Within r²SCAN+rVV10, hexagonal Cr2 S3 V1 (space group P6_3/mcm) is found to have a heat of formation of -1.01 eV atom⁻¹.

Within r2SCAN, monoclinic Cs2 Na1 O3 Tm1 (space group C2/m) is found to have a heat of formation of -2.17 eV atom⁻¹.

Within vdW-DF3-opt2, hexagonal Ba1 K1 Sb1 (space group P6_3/mmc) is found to have a heat of formation of -0.87 eV atom⁻¹.

tetragonal Ga2 Hf3 (space group P4/mbm) was studied in PBE, where its heat of formation equals -0.44 eV atom⁻¹.

monoclinic C2 Cu1 N2 Tl1 (space group P2_1/c) was studied in r2SCAN, where its heat of formation equals 0.25 eV atom⁻¹.

Within r2SCAN, tetragonal Al1 Au1 Ni2 (space group P4/mmm) is found to have a heat of formation of -0.36 eV atom⁻¹.

Within HSE06, cubic Ba2 Ni1 O6 Tc1 (space group Fm-3m) is found to have a heat of formation of -2.09 eV atom⁻¹.

2H-LiNbS2 (space group P63/mmc) was studied in PBE, where its heat of formation equals -1.34 eV atom⁻¹.

KTi4As5 (space group R-3m) was studied in PBEsol, where its heat of formation equals -0.82 eV atom⁻¹.

tetragonal Ba4 Br5 Fe2 Te4 (space group I4/m) was studied in r²SCAN+rVV10, where its heat of formation equals -1.65 eV atom⁻¹.

rhombohedral Au2 Sb1 Sn3 (space group R-3) was studied in r2SCAN, where its heat of formation equals -0.05 eV atom⁻¹.

Within r²SCAN+U, Ba3Y2Fe3O12 (space group P1) is found to have a heat of formation of -2.57 eV atom⁻¹.

kieserite-type MnSeO4·H2O was studied in r²SCAN+U+rVV10, where its heat of formation equals -1.24 eV atom⁻¹.

Ni3Zn2Al (space group P-3m1) was studied in r2SCAN, where its heat of formation equals -0.39 eV atom⁻¹.

Mo9P (space group I4/mmm) was studied in PBE, where its heat of formation equals 0.69 eV atom⁻¹.

trigonal Cs1 Cu3 O2 (space group P-3m1) was studied in r²SCAN+rVV10, where its heat of formation equals -0.81 eV atom⁻¹.

Within r2SCAN, orthorhombic Cu1 F4 Rb1 (space group Cmcm) is found to have a heat of formation of -2.19 eV atom⁻¹.

Within r²SCAN+rVV10, RbTl3(CO3)Cl2 (space group Pm) is found to have a heat of formation of -1.42 eV atom⁻¹.

When LiBO2 (P21/c) is measured, the formation enthalpy is -1019.2 kJ/mol (298.15 K). LiBO2 (space group C2) was studied in r²SCANh, where its heat of formation equals -2.52 eV atom⁻¹.

Within r2SCAN, SrHgBi (space group P63mc) is found to have a heat of formation of -0.64 eV atom⁻¹.

Na5SiAs3 (space group C2/m) (no spin) was studied in PBE, where its heat of formation equals -0.39 eV atom⁻¹.

Within r2SCAN, tetragonal Ge3 La1 Pd1 (space group I4mm) is found to have a heat of formation of -0.71 eV atom⁻¹.

cubic Ba2 O6 Pb1 U1 (space group Fm-3m) was studied in r2SCAN, where its heat of formation equals -2.83 eV atom⁻¹.

In experiments on GeS (Pnma), the formation enthalpy is -69 kJ/mol (orthorhombic). orthorhombic germanium(II) sulfide (space group Pnma) was studied in r²SCAN+rVV10, where its heat of formation equals -0.27 eV atom⁻¹.